Calculated properties

At the r²SCAN+rVV10 level, a (001)-oriented BaTeSe3 surface [Pnma] (outermost layer Se, subsurface Ba) shows a tensile surface stress τ averaged over in-plane directions of 0.1 N/m.